rVV10 gives a nanosheet of SnZrSe4 (space group Imm2) (1 layer) (remark: doubtful) an ionization energy of 5.66 eV. HSE gives Ba3As2S8 (space group P-3m1) an onset of the high-absorption region (α ≥ 10/μm) of 3.973 eV, a reflectance (589 nm) of 16.32 %, a real part of the complex refractive index at 589 nm of 2.356, an extinction coefficient at 589 nm of 0.000, a real part of the complex refractive index at 193 nm of 2.893 and an extinction coefficient at 193 nm of 1.276. GGA-PBEsol predicts that the (100) surface of Pd2AuAg2In2 (space group C2/m) (9.1 Å film) (remark: doubtful: the cells may differ in a second way, such as a distortion that only some of them made, so their differences needn't come from the stated change) has a work function of 4.26 eV. PET-OMat-S (machine-learned potential) gives ZnSn2PbSe3S (space group P1) a volume of 28.8 Å3/atom. HSE predicts that Al3Cu3Ni3NbTi2 (space group Imm2) has a volume of 13.1 Å3/atom. LDA gives In substituting for Sn in hexagonal Mn3Sn (space group P63/mmc) (1 in 6) (remark: doubtful: it includes the strain energy of another functional's geometry) a substitutional energy of -1.33 eV. HSE12 predicts that CmCl3 (space group P63/m) has a calculated energy gap of 5.88 eV. GGA-PBEsol predicts that the In(Ga) defect (5-fold site) in Ga6La (space group P4/nbm) (1 in 24) has a substitutional energy of 0.45 eV. r²SCAN+rVV10 predicts that the neutral V(Y) defect in Ga2ZnY (space group P4/mmm) (32-atom cell, from the pure elements) has a formation energy E_f of 3.45 eV. GGA-PBEsol predicts that the neutral V(Ir) defect in CoIrFe4Si2 (space group P-4m2) (32-atom cell, from the pure elements) has a formation energy E_f of 1.13 eV. GGA-PBEsol gives the (101) surface of AgCuGa4 (space group P4/mmm) (3.4 Å film) a work function of 4.39 eV. GGA-PBEsol predicts that the Au(Zn) defect in ZnLaSi (space group P-6m2) (1 in 8) has a substitutional energy of -0.56 eV. LDA gives AlCu2(001) (space group Cmcm) (8.5 Å film) a work function of 4.92 eV. PET-MAD-S 1.6 (machine-learned potential) predicts that the neutral In(Sc) defect in InCuSc (space group P31m) (27-atom cell, from the pure elements) has a formation energy E_f of 1.37 eV. r²SCAN+D3(BJ)-ATM gives OsRb2F6 (space group Fm-3m) (remark: doubtful: the run may have ended in a false, metastable or unconverged electronic or spin state) a spin polarisation near the Fermi level of -100 %. r²SCAN+rVV10 predicts that the neutral V(Pt) defect in PtCo3 (space group I4/mmm) (32-atom cell) has a DOS within ~0.4 eV of E_F of 0.815 states/eV per atom, a spin polarisation near the Fermi level of -70.14 %, a total spin moment per cell of 49.64 μ_B and a largest atomic spin magnetic moment of 2.096 μ_B.